DFT results

Zn6VO4(PO4)3 in P1 | r2SCAN for the defects, against the other code's G0W0 band edges | p-type doping limit above the G0W0 VBM 2.70 eV
In4Sn3O12 in P-1 | r2SCAN for the defects, against the other code's G0W0 band edges | p-type doping limit above the G0W0 VBM 2.59 eV | n-type pinning energy below the G0W0 conduction band minimum -0.77 eV
Ta2O5 in Pmmn | r2SCAN for the defects, against the other code's G0W0 band edges | p-type doping limit above the G0W0 VBM 1.54 eV | n-type pinning energy below the G0W0 conduction band minimum 0.08 eV
Ba2HfO4 in I4/mmm | r2SCAN for the defects, against the other code's G0W0 band edges | p-type doping limit above the G0W0 VBM 1.18 eV | n-type pinning energy below the G0W0 conduction band minimum -0.21 eV
polar orthorhombic ZrO2 | r2SCAN for the defects, against the other code's G0W0 band edges | p-type doping limit above the G0W0 VBM 1.39 eV | n-type pinning energy below the G0W0 conduction band minimum 0.06 eV
cubic CdO2 in Pa-3 | r2SCAN for the defects, against the other code's G0W0 band edges | p-type doping limit above the G0W0 VBM -0.32 eV | n-type pinning energy below the G0W0 conduction band minimum 1.17 eV
pyrochlore Y2Ti2O7 in Fd-3m | r2SCAN+rVV10 for the defects, against the other code's G0W0 band edges | p-type doping limit above the G0W0 VBM 1.66 eV | n-type pinning energy below the G0W0 conduction band minimum 0.37 eV
SrZnO2 in Pnma | r2SCAN for the defects, against the other code's G0W0 band edges | p-type doping limit above the G0W0 VBM 0.85 eV | n-type pinning energy below the G0W0 conduction band minimum 0.20 eV
Ba2P2Se6 in P21/c | r2SCAN for the defects, against the other code's G0W0 band edges | p-type doping limit above the G0W0 VBM 0.56 eV | n-type pinning energy below the G0W0 conduction band minimum 0.60 eV
Mg2CdZnS4 in I-42m | r2SCAN for the defects, against the other code's G0W0 band edges | p-type doping limit above the G0W0 VBM 0.97 eV | n-type pinning energy below the G0W0 conduction band minimum -0.26 eV
Na3Ca2BiO6 in Fddd | r2SCAN for the defects, against the other code's G0W0 band edges | p-type doping limit above the G0W0 VBM 1.99 eV | n-type pinning energy below the G0W0 conduction band minimum 0.54 eV
GaV3O9 in C2/c | r2SCAN for the defects, against the other code's G0W0 band edges | p-type doping limit above the G0W0 VBM 2.50 eV | n-type pinning energy below the G0W0 conduction band minimum 0.56 eV
orthorhombic CaHfO3 in Pnma | r2SCAN for the defects, against the other code's G0W0 band edges | p-type doping limit above the G0W0 VBM 2.02 eV | n-type pinning energy below the G0W0 conduction band minimum 0.72 eV
Lu2Sn2O7 in Fd-3m | r2SCAN for the defects, against the other code's G0W0 band edges | p-type doping limit above the G0W0 VBM 1.67 eV | n-type pinning energy below the G0W0 conduction band minimum 0.51 eV
Ti2Sn3O10 in Cmm2 | r2SCAN+rVV10 for the defects, against the other code's G0W0 band edges | p-type doping limit above the G0W0 VBM 1.51 eV | n-type pinning energy below the G0W0 conduction band minimum -0.10 eV
Mg2InSbN4 in Pmn21 | r2SCAN for the defects, against the other code's G0W0 band edges | p-type doping limit above the G0W0 VBM 1.65 eV | n-type pinning energy below the G0W0 conduction band minimum -0.14 eV
Ba5Ta4O15 in P-3m1 | r2SCAN for the defects, against the other code's G0W0 band edges | p-type doping limit above the G0W0 VBM 1.63 eV | n-type pinning energy below the G0W0 conduction band minimum 0.15 eV
BaTi6O13 in P-1 | r2SCAN for the defects, against the other code's G0W0 band edges | p-type doping limit above the G0W0 VBM 1.92 eV | n-type pinning energy below the G0W0 conduction band minimum 0.18 eV
Ba2CdO3 in C2/c | r2SCAN for the defects, against the other code's G0W0 band edges | p-type doping limit above the G0W0 VBM 0.94 eV | n-type pinning energy below the G0W0 conduction band minimum 0.41 eV
MgSn2O5 in Cmcm | r2SCAN for the defects, against the other code's G0W0 band edges | p-type doping limit above the G0W0 VBM 2.42 eV | n-type pinning energy below the G0W0 conduction band minimum -0.49 eV
KAgCO3 in Ibca | r2SCAN for the defects, against the other code's G0W0 band edges | p-type doping limit above the G0W0 VBM 0.04 eV | n-type pinning energy below the G0W0 conduction band minimum 1.66 eV
delafossite LuAgO2 in R-3m | r2SCAN for the defects, against the other code's G0W0 band edges | p-type doping limit above the G0W0 VBM 0.41 eV | n-type pinning energy below the G0W0 conduction band minimum 1.44 eV
Sr3Si2As4 in C2/c | r2SCAN for the defects, against the other code's G0W0 band edges | p-type doping limit above the G0W0 VBM 0.26 eV | n-type pinning energy below the G0W0 conduction band minimum -0.69 eV
Lu3Ga5O12 garnet | r2SCAN for the defects, against the other code's G0W0 band edges | p-type doping limit above the G0W0 VBM 1.58 eV | n-type pinning energy below the G0W0 conduction band minimum 0.21 eV
ilmenite-type MgGeO3 | r2SCAN for the defects, against the other code's G0W0 band edges | p-type doping limit above the G0W0 VBM 2.78 eV | n-type pinning energy below the G0W0 conduction band minimum 1.44 eV
Ca2BiO2(AsO4) in Cmc21 | r2SCAN for the defects, against the other code's G0W0 band edges | p-type doping limit above the G0W0 VBM 1.48 eV | n-type pinning energy below the G0W0 conduction band minimum 1.28 eV
epsilon-Bi2O3 | r2SCAN for the defects, against the other code's G0W0 band edges | p-type doping limit above the G0W0 VBM 1.57 eV | n-type pinning energy below the G0W0 conduction band minimum 0.46 eV
HfSiO4 in I41/amd | r2SCAN for the defects, against the other code's G0W0 band edges | p-type doping limit above the G0W0 VBM 1.62 eV | n-type pinning energy below the G0W0 conduction band minimum 1.24 eV
LiNbO2 in P63/mmc | r2SCAN for the defects, against the other code's G0W0 band edges | p-type doping limit above the G0W0 VBM -0.79 eV | n-type pinning energy below the G0W0 conduction band minimum 0.24 eV
Sr4SnO6 in R-3c | r2SCAN for the defects, against the other code's G0W0 band edges | p-type doping limit above the G0W0 VBM 1.83 eV | n-type pinning energy below the G0W0 conduction band minimum 1.15 eV
ZnAl2GeN4 in I-42m | r2SCAN+rVV10 for the defects, against the other code's G0W0 band edges | p-type doping limit above the G0W0 VBM 2.58 eV | n-type pinning energy below the G0W0 conduction band minimum 1.08 eV
Mg5ZnO6 in C2/m | r2SCAN for the defects, against the other code's G0W0 band edges | p-type doping limit above the G0W0 VBM 0.95 eV | n-type pinning energy below the G0W0 conduction band minimum 1.81 eV